Simulation summary

Q: What does HSEsol give for yttrium aluminium monoclinic (Y4Al2O9)?
A: The magnetic moment is 0.00 μB/atom.

Task: estimate the r²SCAN result for YZrNbO6 in P2/c.
Answer: magnetic moment 0.00 μB/atom

Q: What does r²SCAN+rVV10 give for TlSc(AsO4)2 in I-4m2, #119?
A: The magnetic moment is 0.00 μB/atom.

Task: estimate the r²SCAN result for La8Ni3CoO16 in C2/m, #12 (remark: the magnetic order is undecided).
Answer: magnetic moment 0.04 μB/atom

Q: What does HSE06+D3 give for SrIn2Se4 in R-3m?
A: The magnetic moment is 0.00 μB/atom.

Task: estimate the r²SCAN result for Ta20W4AsS3 in P4mm.
Answer: magnetic moment 0.00 μB/atom

Q: What does r²SCAN+rVV10 give for ScTiSb in P4/nmm?
A: The magnetic moment is 0.00 μB/atom.

Task: estimate the r²SCAN result for β-Ag2Te in P21/c.
Answer: magnetic moment 0.00 μB/atom